amorphous In-Ga-Zn oxide (In:Ga:Zn = 1:3:6), Zn atom (bonded to 5 O; to 4 O without the defect; 3.68 Å from the defect) at an O vacancy holding one H (charge -1; as H on metal; the missing O was bonded to 1 Ga and 2 Zn; nearest metals Ga at 1.8 Å, Zn at 1.9 Å, Zn at 2.5 Å, Ga at 2.9 Å and Zn at 3.4 Å) by LAK on r2SCAN geometries (remark: such values missed their lab check; a learned potential made the glass; it may ionize in a larger cell; metals trap two of the electrons, and in HSE06 such forms are almost never as stable as charge +1) -> ⁶⁷Zn quadrupolar coupling constant C_Q 12.7 MHz
isolated slab with 8 metal-atom layers built from bulk ferroelectric Pca21 HfO₂ in the (011) orientation, polarization along c, chlorine substituted for oxygen 2:1 on both surfaces, 1 O replaced per surface per 37 Å² cell by one-shot HSE06 on r2SCAN+rVV10 orbitals and geometries (remark: not checked against measurements; includes the effect of the field from its faces' net charge; the bare film is only metastable; it may have no barrier to the lower form; only metastable) -> substitution energy per O replaced with 2 Cl, relative to the clean slab, with HCl as reactant and H₂O as by-product (negative if exothermic) -2.285 eV
Pd2Al3 in P-3m1, D513 structure, in tension along [2-1-10], other stresses relaxed by GGA-PBEsol (remark: not checked against measurements; in r2SCAN an instability sets in before the peak) -> engineering strain corresponding to the ideal tensile strength 22.5 %
V_O near the interface of orthorhombic Hf₀.₅Zr₀.₅O₂ with its (100) face on amorphous SiO₂, 0.3 Å into the orthorhombic Hf0.5Zr0.5O2 from interface 2, total charge 0, reaction: the O vacancy + H2 → 2 H on its cations by HSE06 + transition-state theory with a kT/h prefactor (remark: one path at one site in one model; an end point may not be fully relaxed; not checked against measurements) -> base-10 logarithm of the zero-point-corrected forward rate in s⁻¹ at 125 °C 0.3, base-10 logarithm of the zero-point-corrected forward rate in s⁻¹ at 400 °C 5.7, log10(k_rev/s⁻¹) with zero-point energy correction at 125 °C -4.1, log10(k_rev/s⁻¹) with zero-point energy correction at 400 °C 3.1
first intermediate in the aqueous cleavage of the Ge-Ge bond of Ge(GeH3)(OH)F-GeH3 (a cluster model of germanium) by OH⁻, 3 further explicit waters, etchant at 1 mol/L, associative path; at this point: adduct by B3LYP-D4/C-PCM -> Ge–Ge(leaving group) distance 2.438 angstrom
w-aluminum nitride, germanium-zirconium pair (GeAl–ZrAl), charge -1, spin 1/2, about Cs symmetry, nucleus: Al with 4 N at 1.87 to 1.90 Å, 3.01 Å from the atom with the most spin, mean of 2 alike by HSE -> ²⁷Al nuclear quadrupole coupling constant (NQCC) -2.80 MHz, η 0.76, Voronoi atomic spin population ρ 0.028 electrons, atomic s spin population ρs (PAW sphere) 0.001 electrons, p-projected spin magnetization within the atom's PAW sphere 0.001 electrons, d-projected spin magnetization within the atom's PAW sphere 0.005 electrons
bare (110) face of In₀.₅Ga₀.₅As, F atom (in F3S, which has no bond to the surface; bonded to S; F-S 1.57 Å; one of 2 alike) of reacted SF6 (split into F3S (with no bond to the surface), F (on In), F (on As) and F (on Ga)), surface coverage 0.69 nm⁻² by PBEsol ΔSCF on r2SCAN+rVV10 geometries (remark: not checked against measurements; the alloy is an ordered stand-in; other products may be lower; less sure, as electrons probably drifted into a level that the hole pulls down; a charge-transfer final state, so the main line may lie higher) -> chemical shift ΔEb of the fluorine 1s binding energy relative to fluorine bonded to sulfur in SF₆ vapour -2.11 eV
amorphous GaZnO_x (Ga/Zn = 2/1), O atom (bonded to 2 Ga and 1 Zn at 1.83 to 1.97 Å) (the lower in coupling of 2 such), defect-free, melt-quenched sample 4 by r2SCAN with semicore states (remark: such values missed their lab check; a learned potential made the glass) -> C_Q (e²qQ/h) of ¹⁷O 4.69 MHz
(101)-oriented α-cristobalite SiO₂ with surface concentrations of 2.4 × 10¹⁴ OSi(CH3)3/cm² and 2.4 × 10¹⁴ OH/cm², C atom (in C10H10Ni; bonded to H and 2 C, and to C of the surface) of reacted NiCp2 (turned into C11H13Ni (with CH3 from the slab, on Si)), surface coverage 0.61 nm⁻² by r2SCAN on r2SCAN+rVV10 geometries (remark: one of several forms of this termination; other products may be lower) -> Bader charge on C in the ground state 0.07 e, QTAIM charge of C in the presence of the core hole, including the hole's charge -1.00 e, adsorbate Bader electron gain in the core-hole state (overstates charge transfer) 0.61
bare rutile TiO₂(110), ordered monolayer of the carboxylic acid C13H26O2 (R-COOH → RCOO* + H*, R = dodecyl, H* on a surface anion) by BEEF-vdW on rev-vdW-DF2 geometries (remark: not checked against measurements; sensitive to the slab's thickness; a small difference, which magnifies errors) -> incremental reaction energy per added molecule (2.61 → 3.49 nm⁻², negative if exothermic) -2.1 eV
4H-SiC (P63mc) doped with thallium to 1.3×10²¹ cm⁻³ (2.78% of the silicon sites), ordered array of neutral impurities on hexagonal (h) sites, 4 nearest-neighbor C, pure host's r2SCAN lattice, local symmetry 3m, spin-orbit coupling neglected by HSE06 on r2SCAN geometries (remark: not checked against measurements; another form is close in energy, and other methods may prefer it; the valence band edge is ill-defined) -> calculated average energy of the lowest minority-spin dopant band in the gap above the VB edge 0.16 eV, calculated E_min(IB, minority spin) − E_VBM for the lowest in-gap impurity band -0.07 eV, calculated top of the lowest minority-spin impurity-derived gap band above Ev 0.86 eV, fractional occupancy of the lowest in-gap impurity band in the minority spin channel 75 %, Tl weight of the lowest minority-spin impurity band in the band gap 16 %, weight of the lowest minority-spin in-gap impurity band on the atoms neighboring Tl 34 %
Si(SiH₃)₃-Br + HF₂⁻ (Si-Br cleavage in water, cluster model of halogen-etched Si), 2 additional explicit water molecules, 1 M etchant, associative mechanism by ωB97M-V/SMD//B3LYP-D4 (remark: this method missed its lab check; the change with temperature is unreliable; rough, as its top isn't a saddle) -> Gibbs free energy of activation ΔG‡ at 80 °C for the greatest climb from the reactants or any previously reached minimum 38.0 kJ mol⁻¹, log₁₀(k_TST/s⁻¹) per bond (80 °C, [etchant] = 1 M) 7.3
Ru(101̄0) + 6.5 Br/nm² (adsorbed on the bare surface), cell area 0.92 nm² by r2SCAN+rVV10 (remark: from a provisional projection; r2SCAN+rVV10's magnetism here may be an artefact) -> initial-state average ICOHP of the back bonds to Ru left unbroken, for surface Ru that gains 1 added Br neighbors -1.60 eV, average back-bond ICOHP to Ru after surface modification (unbroken bonds, surface Ru with 1 added Br) -1.55 eV
polar orthorhombic (Pca21) HfO₂ with Er on 6.25% of the cation sites and compensating vacancies on 1.56% of the O sites, (111) layer under equibiaxial strain of -2%, one Hf₃₀Er₂O₆₃ special quasi-random cell, domain-wall-free switching with interchange of spacer and polar sublayers by GGA-PBEsol (remark: the same calculation in r2SCAN+rVV10 missed its lab check; real films switch at far lower fields) -> forward intrinsic coercive field (maximum-slope estimate from the switching path) 11.9 MV/cm, intrinsic Ec from the steepest slope of the path (backward) 9.9 MV/cm
cubic yttrium(III) oxide in Ia3̄, calcium-nitrogen pair (CaY–NO), charge +2, C1 symmetry, atom: the defect's N, with 1 O, 1 Ca and 2 Y as neighbours by r²SCAN -> highest local vibrational mode (LVM) frequency with only this atom allowed to move 1038 1/cm, Einstein wavenumber along the intermediate principal axis (all other atoms fixed) 313 1/cm, Einstein wavenumber along the softest principal axis (all other atoms fixed) 195 1/cm
amorphous Ga-Zn oxide (Ga:Zn = 1:2), Zn atom (bonded to 3 O and 1 H; to 4 O without the defect; 1.94 Å from the defect) at an O vacancy holding one H (charge +1; as H on metal; the missing O was bonded to 1 Ga and 3 Zn; nearest metals Ga at 1.8 Å, Zn at 2.0 Å, Zn at 2.3 Å, Zn at 3.1 Å and Ga at 3.4 Å) by r²SCAN (remark: not checked against measurements; a learned potential made the glass; includes a lasting rearrangement of the glass; without the cell's charged background, about 0.2 eV higher per unit of positive charge; with the core hole its sign may differ) -> initial-state ΔBE(Zn 1s) vs. the Zn mean in the defect-free film 0.74 eV, change in the atom's initial-state Zn 1s binding energy on introducing the defect 0.83 eV
amorphous InGaO_x (In/Ga = 2/1), O atom (bonded to 1 In and 2 Ga; to 3 In and 1 Ga without the defect; 2.45 Å from the defect) at an O vacancy with one H 2.6 Å away (charge -1; as H on metal; the missing O was bonded to 3 In and 1 Ga; the metals nearest to the vacant site are In at 1.7 Å, Ga at 2.2 Å, In at 2.2 Å, Ga at 2.5 Å and Ga at 3.5 Å) by HSE06 on r2SCAN geometries (remark: such values missed their lab check; a learned potential made the glass; metals trap two of the electrons, and in HSE06 such forms are almost never as stable as charge +1) -> C_Q (e²qQ/h) of ¹⁷O -5.96 MHz
ferroelectric LN in R3c, gold on the niobium site (AuNb) by DD-RSH-CAM (remark: this charge state isn't settled) -> nearest-neighbor Au-O distance (charge state +4) 1.90 angstrom, Δr(Au) from the lattice site, q = +4 0.58 angstrom, nearest-neighbor Au-O distance (charge state +3) 1.94 angstrom, Δr(Au) from the lattice site, q = +3 0.32 angstrom, nearest-neighbor Au-O distance (charge state +2) 1.93 angstrom, Δr(Au) from the lattice site, q = +2 0.28 angstrom
titanium monosilicide in Pnma, manganese diffusing interstitially, axes b < c < a by r²SCAN -> Bader charge on Mn in the most stable configuration -0.74 e, magnetic moment of the manganese atom in the minimum-energy configuration 0 μ_B, relaxation volume in the lowest-energy state 15.1 Å^3, shortest Mn-Ti distance in the lowest-energy state 2.26 angstrom, shortest Mn-Si distance in the lowest-energy state 2.28 angstrom
amorphous phase of In-Ga-Zn-O with 1:1:2 cation stoichiometry, O atom (bonded to 1 Ga and 3 Zn at 1.87 to 2.02 Å), defect-free, melt-quenched sample 8 by r2SCAN with semicore states (remark: such values missed their lab check; a learned potential made the glass) -> C_Q (e²qQ/h) of ¹⁷O -1.76 MHz
adsorbate-free InAs(110), reaction Si (adatom) + In (top layer) → Si (top layer) + In (adatom) (incorporation of an adatom), surface supercell of 1.57 nm² by RPBE//r2SCAN+rVV10 (remark: not checked against measurements) -> ΔE_inc (negative if favourable) -1.29 eV
4H-SiC(0001) with hydrogen surface termination, reaction Cl(g) + H* → HCl(g) (abstraction by a radical) at a surface Si atom, simulation cell of area 0.98 nm² by rev-vdW-DF2//r2SCAN+rVV10 (remark: r2SCAN+rVV10 missed its lab check on barriers; no saddle was found) -> overall activation energy (maximum energy increase from any state to any later state, including desorption) 0.28 eV
zinc(II) oxide in P6₃mc, Al substituting for Zn at an a-type threading edge dislocation (TED), Burgers vector 1/3⟨11-20⟩, line along [0001], glide plane (1-100), core structure: 8 ring, one defect per 10.4 Å of line by HSE06 on r2SCAN geometries (remark: the same calculation in r2SCAN missed its lab check in Si) -> binding energy to the dislocation (positive = attractive) at a Fermi level 0.21 eV above the VBM 0.44 eV, binding energy to the dislocation (positive = attractive) at a Fermi level 2.45 eV above the VBM 0.44 eV
Hf(NMe2)4 adsorbed on GaN(0001), with H on three in four of the top Ga atoms, adsorbed as the whole molecule, 0.95 per square nanometre by r2SCAN+rVV10 (remark: the slab has an unscreened polarization field; a bond of the surface opens) -> shortest adsorbate–surface Hf–Ga distance 3.32 angstrom, shortest adsorbate–surface N–Ga distance 2.07 angstrom, shortest adsorbate–surface Hf–H distance 2.08 angstrom, largest change in Hf-N bond length on adsorption 0.318 angstrom, largest change in C-N bond length on adsorption 0.045 angstrom, largest change in C-H bond length on adsorption -0.011 angstrom